With rev-vdW-DF2, we obtain for HfTe (P4/nmm) a single-crystal elastic constant C33 of 38.06 GPa, a single-crystal elastic constant C44 of 28.04 GPa and a VRH Poisson's ratio of 0.224.
Calculations on O substituting for C (next to 6 V) in Nb5V3C3N5 (P3m1) (11.1% O) with DFT (r2SCAN) yield an average DOS within approximately ±0.4 eV of the Fermi level of 0.429 states/eV per atom.
With MS-B86bl, we obtain for potassium substituting for strontium (K(Sr)) (next to 5 F and 4 O) in Sr₂MnO₃F (P4/nmm) (12.5% K) (remark: not the ground state) an average DOS within approximately ±0.4 eV of the Fermi level of 0.155 states/eV per atom, a spin polarization ratio near the Fermi energy of 98.72 %, a net spin magnetisation per cell of 15 Bohr magnetons and a largest atomic spin magnetic moment of 3.635 Bohr magnetons.
Calculations on silicon substituting for antimony (Si(Sb)) in ScNi₂Sb (Fm-3m) (1 in 8) with DFT-PBEsol yield a unit-cell edge length a of 6.139 angstrom, an average of the 8 shortest interatomic distances from the doping site of 2.452 angstrom and an atomic volume change ΔΩ/Ω_0 of -1.529 %.